DFT results

BaO2 (space group Cmce, no. 64) / DFT (r2SCAN) / ∂Eg/∂p: 23.7 meV/GPa / calculated slope of Eg versus the natural logarithm of volume: -1.24 eV / calculated logarithmic volume derivative of the minimum direct bandgap: -1.16 eV / inverse volume compressibility: 52.2 GPa; vs experiment: BaO2 (I4/mmm): bulk modulus 105 GPa
Ra2PbSbO6 (space group Fm-3m, no. 225) / DFT (r2SCAN) / volume: 16 Å3/atom
V3Al (space group Fm-3m) / r²SCAN shifted to the HSE06 gap / zero-frequency electronic refractive index: 6.00 / electronic dielectric constant: 36.1 / refractive index at a wavelength of 589 nm: 3.88 / photon energy at which the direct absorption coefficient reaches 1 μm⁻¹: 0.89 eV / calculated absorption onset relative to the band gap: 0.00 eV / photon energy at which the direct absorption coefficient reaches 10 μm⁻¹: 0.93 eV
Y2Ag2In (space group P4/mbm) / DFT (r2SCAN) / DOS at EF: 0.78 per eV per atom
La2V2N5 (space group P1, no. 1) / DFT (r2SCAN) / average QTAIM atomic volume of La: 18.5 Å³ / average QTAIM atomic volume of V: 8.1 Å³ / average QTAIM atomic volume of N: 14.2 Å³
SrCoAs2 (space group P4/nmm, no. 129) / DFT (r2SCAN) / total magnetic moment per atom: 0.0 μB per atom
HfVFe4 (space group F-43m, no. 216) / DFT (r2SCAN) / L*: 83 / a*: -3 / b* coordinate in CIELAB colour space: 7 / chroma in the CIE L*a*b* colour space: 8
CdPuO4(OH)2 (space group P1, no. 1) / r²SCAN shifted to the HSE06 gap + SOC / refractive index at 589 nm for light polarized at 61° to b: 1.96 / refractive index at 589 nm for light polarized at 29° to b: 2.32 / index of refraction at 589 nm for light polarized 42° from the c-axis: 2.47